DFT results

r²SCAN with hybrid band edges gives amorphous Ga0.7La0.3O1.5 on 4H-SiC (remark: a learned potential made the glass; this method failed a lab check: barrier for electrons) a CBO (Ga0.7La0.3O1.5 relative to 4H-SiC) of -0.237 eV.